Computed values

Compound; Space group; System; Functional; CBM depth below vacuum [eV]
AlCoO₃; #148; (0001)-oriented surface, 17.1 Å slab; PBEsol; 5.23
Al2SbP; R3m; (11-20) surface, 4.1 Å film; PBE; 3.50